gaseous C2N2, name: cyanogen
functional: G0W0@ωB97X-D3(BJ)//ωB97X-D3(BJ)
remark: not checked against measurements
E_B of occupied level 5 (numbered from the HOMO, degenerate levels grouped): 24.0 eV
E_B of occupied level 6 (numbered from the HOMO, degenerate levels grouped): 30.2 eV
E_B of occupied level 7 (numbered from the HOMO, degenerate levels grouped): 30.8 eV

gaseous SiHBr, name: bromosilylene
functional: G0W0@ωB97X-D3(BJ)//ωB97X-D3(BJ)
remark: not checked against measurements
E_B of occupied level 5 (numbered from the HOMO, degenerate levels grouped): 24.4 eV